Task: estimate the r2SCAN meta-GGA result for an In atom (with a share of the trapped electrons; neighbours O at 2.13, 2.15 and 2.18 Å; nearest metal Ga at 2.95 Å; 4.61 Å from the defect) at interstitial H (charge -1; as a hydroxyl; nearest metals Ga at 2.2 Å, Ga at 2.5 Å, Ga at 2.7 Å, Zn at 2.8 Å and In at 3.0 Å) in amorphous InGaZnO₄ (remark: not checked against measurements; a learned potential made the glass; metals trap two of the electrons, and in HSE06 such forms are almost never as stable as charge +1; includes a lasting rearrangement of the glass; without the cell's charged background, about 0.2 eV higher per unit of positive charge; with the core hole its sign may differ).
Answer: initial-state In 1s binding-energy shift (relative to its element's mean in the defect-free film) 0.19 eV and initial-state In 1s binding-energy shift (relative to the same atom without the defect) 0.54 eV